{"compound": "Fe2ZnSi", "space_group": "P4/mmm", "system": "uniaxially strained by +3% along [001]", "method": "TPSS", "magnetic moment [μB/atom]": 0.4}